Crystal	Space group	Case	Theory	Remark	Result
Mn3V2Ta	P4/mmm	(101) surface plane, 8.3 Å thick film	HSE06 hybrid DFT	-	density of states within about 0.2 eV of the Fermi level 0.438 states/eV per atom
Al2SrH2	P-3m1	-	vdW-DF-C09	-	density of states within about 0.2 eV of the Fermi level 0.056 states/eV per atom
Ga2Zr2Hf	P4/mbm	(100) surface plane, 7.2 Å thick film	r2SCAN meta-GGA	-	density of states within about 0.2 eV of the Fermi level 1.285 states/eV per atom
Zr6C2N	-	(101) film, film thickness ca. 10 Å, Miller indices {301} in the underlying tetragonal lattice, Si substitution at the outermost C positions	r2SCAN meta-GGA	-	density of states within about 0.2 eV of the Fermi level 0.842 states/eV per atom
La3P2	R-3m	(11-20) surface, 6.2 Å film	WC	-	density of states within about 0.2 eV of the Fermi level 0.914 states/eV per atom
Sn3Ni3Au	Cm	(010) surface plane, 4.0 Å thick film	r²SCAN+rVV10	-	density of states within about 0.2 eV of the Fermi level 0.917 states/eV per atom
MoNbTaP3	Cm	-	r2SCAN meta-GGA	-	density of states within about 0.2 eV of the Fermi level 0.380 states/eV per atom
LaNi2Al5	Immm	(010) surface, 17.5 Å film	SG4	-	density of states within about 0.2 eV of the Fermi level 0.422 states/eV per atom
Ni3Pd	R-3m	(11-20) surface plane, 3.9 Å thick film	DFT-LDA	-	density of states within about 0.2 eV of the Fermi level 1.940 states/eV per atom; spin polarisation near the Fermi level -79.26 %; largest spin moment on one atom 0.850 μB
ZnNi2PdSc4	R-3m	-	r2SCAN meta-GGA	-	density of states within about 0.2 eV of the Fermi level 0.721 states/eV per atom
Al3Ni2CoRu2	R3m	(11-20) surface plane, 10.2 Å thick film	HSE06 hybrid DFT	doubtful: the cells may be in different spin or electronic states, so their differences needn't come from the stated change	density of states within about 0.2 eV of the Fermi level 0.211 states/eV per atom; spin polarisation near the Fermi level 23.45 %
CuAgCaSi2	-	(100) film, thickness ≈ 8 Å, Zn substituted for the outermost Ag	HISS	-	density of states within about 0.2 eV of the Fermi level 0.284 states/eV per atom